First-principles data

When Al3P2As (#156) (+2.25% biaxial strain in the (0001) plane) is calculated with PBEsol on HSE06 bands + SOC, the electron mobility averaged over all directions at 300 K is 425.6 cm2/V·s, the mean electron mobility in the plane of strain at 300 K is 472.6 cm2/V·s, the cross-plane electron mobility (normal to the strained plane, 300 K) is 331.4 cm2/V·s, the directionally averaged hole mobility at 300 K is 182.2 cm2/V·s, the μp (∥ strained plane, avg., 300 K) is 109.5 cm2/V·s and the p-type carrier mobility at 300 K, perpendicular to the plane of applied strain is 327.5 cm2/V·s.

We ran WC on GaHfS (#129) and found that its N(E) within ~0.2 eV of EF is 0.384 states/eV per atom.

When HgCs4P2 (#166) is calculated with PBE0, the theoretical energy band gap is 2.01 eV.

When LiPtTi4 (#123) (-0.8% biaxial strain in the (110) plane) is calculated with r2SCAN (remark: without LO-TO splitting), the top zone-centre optical mode is 398 cm^-1.

We ran PET-OMat-S (machine-learned potential) on TiYF6 (#225) and found that its G_VRH is 32.54 GPa, its Young's modulus E in the Hill approximation is 86.38 GPa, its second-order elastic constant C11 is 211.2 GPa, its second-order elastic constant C12 is 19.33 GPa, its second-order elastic constant C44 is 12.52 GPa and its ν_VRH is 0.327.

When SnGe7Si4 (#1) is calculated with GFN1-xTB (tight binding), the volume per atom is 23.9 Å³/atom.

When SnSi2 (#119) (at 2 GPa) is calculated with r2SCAN, the frequency of the lowest Γ-point optical mode (negative values denote imaginary frequencies) is 67.82 cm^-1, the average lattice thermal conductivity at 300 K is 50.94 W/(m K), the basal-plane (⊥ c) lattice thermal conductivity at T = 300 K is 56.43 W/(m K) and the lattice thermal conductivity (κxx + κyy + κzz)/3 at 300 K with one isotope per element is 57.13 W/(m K).

We ran PBEsol on HgCdMgTe3 (#115) and found that its bulk elastic modulus is 40 GPa.

When BaCaCdTe3 (Cmcm) is calculated with r²SCAN+D3(BJ), the average high-frequency dielectric constant is 6.417 and the orientationally averaged refractive index in the long-wavelength limit is 2.533.

We ran GFN1-xTB (tight binding) on Sn7Ge4Si (P3m1) and found that its frequency of the lowest Γ-point optical mode (negative values denote imaginary frequencies) is 19.14 cm^-1.

We ran GW (G0W0 from HSE06) on KB3S5 (#1) (-2.4% uniaxial strain along [010]) and found that its theoretical energy band gap is 4.60 eV.

When Cu2CaGeTe4 (I-42m) (-2.4% biaxial strain in the (100) plane) is calculated with HSE03, the theoretical energy band gap is 1.16 eV.

When PbFe2Ba3Se9 (#164) is calculated with r2SCAN, the formation energy per atom is -0.99 eV/atom.

We ran MGGAC on Ag2CuAu3 (#12) (-1.5% uniaxial strain along [010]) and found that its N(E) within ~0.2 eV of EF is 0.248 states/eV per atom.

We ran r²SCAN+SOC on Ga4Mg2Ca (#139) and found that its volume per atom is 20.0 Å³/atom.

We ran LDA on AlGa3NSb3 (#25) and found that its formation energy per atom is 0.06 eV/atom.

When hexagonal perovskite Nb4Ba5O15 is calculated with HSE06, the theoretical energy band gap is 4.15 eV. Measurements on Nb4Ba5O15 (P-3m1) find a band gap of 3.85 eV (layered perovskite).

When Hf3S2Se3Te (Cm) is calculated with r²SCAN+D3(BJ), the a-axis length is 18.93 Å, the lattice parameter b is 3.650 Å, the lattice parameter c is 6.920 Å, the volumetric mass density is 7.041 g/cc, the average nearest-neighbor distance is 2.623 Å and the interaxial angle β in the conventional cell is 108.0 deg.

When AgAlSe2 (P63/mmc) is calculated with PBEsol (remark: without LO-TO splitting), the top zone-centre optical mode is 388 cm^-1.

We ran PET-OMat-S (machine-learned potential) on Mg4PdSn (I422) and found that its frequency of the lowest Γ-point optical mode (negative values denote imaginary frequencies) is 79.95 cm^-1.

We ran PBEsol on HgMg5O6 (#12) and found that its volume per atom is 10.3 Å³/atom.

We ran r2SCAN on In4NAs3 (Pmm2) (remark: without LO-TO splitting) and found that its top zone-centre optical mode is 479 cm^-1.

When LuCuIn3 (I4mm) is calculated with PET-MAD-S 1.6 (machine-learned potential), the formation energy per atom is -0.22 eV/atom.

We ran LDA on Mo2MgSe4 (#227) (remark: not the ground state) and found that its total magnetic moment per atom is 0.76 Bohr magnetons per atom.

We ran TPSS on GeTe2 (P-3m1) and found that its volume per atom is 27.9 Å³/atom.

When Hg2ZnSeTe2 (#156) is calculated with LDA, the volume per atom is 29.5 Å³/atom.

When MoP (#187) (+3% biaxial strain in the (11-20) plane, other dimensions held) is calculated with LDA, the frequency of the lowest Γ-point optical mode (negative values denote imaginary frequencies) is 365.7 cm^-1.

When NbMg2N3 (#15) is calculated with HSE06, the volume per atom is 12.2 Å³/atom.

When 1T-MnSe2 (+2.25% biaxial strain in the (0001) plane, other dimensions held) is calculated with rVV10, the total magnetic moment per atom is 1.00 Bohr magnetons per atom. Measurements on MnSe2 (P-3m1) find a saturation moment per atom of 1.3 μB (monolayer, film, approximate, MBE-grown on GaSe-seeded GaAs).

We ran PBEsol on AlSrF6 (#225) (on the lattice of CaAlF6) and found that its N(E) within ~0.2 eV of EF is 1.464 states/eV per atom.

When Ga4HgAs4Se (#160) is calculated with SCAN+rVV10, the electron effective mass is 0.03 mₑ.

When CdMn3N (#221) is calculated with LDA (VWN) (remark: not the ground state), the N(E) within ~0.2 eV of EF is 0.922 states/eV per atom, the spin polarization near EF is -23.00 % and the highest spin magnetic moment among all atomic sites is 2.824 μ_B.